{"formula": "(001)-oriented silicon substrate with a clean 2×1 germanium cap three atomic layers thick", "case": "reaction SiH3CH3(g) → SiH2CH3* + H* (dissociative adsorption) at the two atoms of one dimer (bare Ge and bare Ge), 2.36 nm² supercell", "xc": "r2SCAN+rVV10", "Si-Ge distance at the transition state (a bond that the reaction forms) [Å]": 2.96, "H-Ge distance at the transition state (a bond that the reaction forms) [Å]": 1.59, "Si-H distance at the transition state (a bond that the reaction breaks) [Å]": 2.10, "lower bound on the transition state's imaginary frequency [cm-1]": 188}
{"formula": "Ge(001)-2x1:H", "case": "reaction Si2H6(g) + H* → SiH3* + SiH4(g) (exchange with a surface group; the two bonds swap partners) at a surface Ge atom, 2.56 nm² supercell", "xc": "r2SCAN+rVV10", "Si-Ge distance at the transition state (a bond that the reaction forms) [Å]": 3.02, "Si-H distance at the transition state (a bond that the reaction forms) [Å]": 1.76, "Si-Si distance at the transition state (a bond that the reaction breaks) [Å]": 2.72, "Ge-H distance at the transition state (a bond that the reaction breaks) [Å]": 2.27, "lower bound on the transition state's imaginary frequency [cm-1]": 776}